Simulation summary

| Crystal | Theory | Remark | Point-defect segregation energy from bulk MoSi$_{2}$ (negative if exothermic) [eV] |
|---|---|---|---|
| diffusion of the interstitial B along the (112)[1-10] symmetric tilt grain boundary in C11b MoSi2 | RPBE | not checked against measurements | -1.37 |